With WC, we obtain for Mo2CaBaO8 [No. 82] (remark: doubtful: it includes the strain energy of another functional's geometry) an energy of mixing from BaMoO4 and CaMoO4 in the I41/a structure of 32.35 meV/atom.